chalcopyrite AlAgSe$_2$
functional: the study of doping limits (r2SCAN, against HSE06's band edges)
n-type dopability limit below the conduction-band minimum (CBM): 0.80 eV
p-type doping limit above the VBM: -0.15 eV
doping limit (lesser of n-type and p-type): -0.15 eV

GaAsO4 (P21/c)
functional: r2SCAN+rVV10
K$_0$: 229 GPa

wurtsalt ZrZnN$_2$ (11$\bar{2}$0) (#156)
functional: DFT (r2SCAN)
γ$_{surf}$: 1.60 J/m2

FeGe16Si6O44(PO4) (P1)
functional: DFT (r2SCAN)
crystallographic density D$_x$: 3.78 g cm⁻³
energy relative to the most stable decomposition products: 61 meV per atom
cohesive energy: 5.34 eV per atom

Ga$_4$Be$_3$Si$_3$B$_2$N$_{12}$ (#7)
functional: DFT (r2SCAN)
self-trapping energy E$_{ST}$ of a hole: 0.06 eV
self-trapped hole level depth: 1.04 eV

Co$_3$NaGeO$_8$ (#166)
functional: DFT (r2SCAN)
calculated energy band gap: 0.00 eV

orthorhombic SnCa$_2$
functional: r2SCANh
calculated E$_g$ (direct): 0.62 eV
calculated band gap including spin-orbit coupling: 0.60 eV
crystallographic density D$_x$: 3.45 g cm⁻³
energy relative to the most stable decomposition products: -65 meV per atom
expt.: band gap 0.9 eV (298 K, from conductivity slope or optical absorption edge, not stated which), density 3.47 g/cm³ (single crystal, 273 K)

Be$_2$SiS$_2$Br$_4$ (#43)
functional: hybrid DFT (HSE06)
calculated energy band gap: 4.80 eV

WCoB (Pnma)
functional: DFT (r2SCAN)
magnetic moment per atom: 0.00 μB/atom

Zn$_3$CuMg$_2$ (#194)
functional: DFT (r2SCAN)
V/N: 15.4 Å^3/atom

Zn$_3$SeO$_4$F$_4$ (#10)
functional: r2SCAN+rVV10
V/N: 10.7 Å^3/atom

ZnNb$_2$C (#194)
functional: DFT (r2SCAN)
K$_0$: 174 GPa